| Compound | Symmetry | Functional | abs(C_Q) for N [MHz] | Highest nuclear quadrupole resonance frequency of nitrogen [MHz] |
|---|---|---|---|---|
| α-KNO3 | Pnma | r2SCAN | 0.0082 | 0.0081 |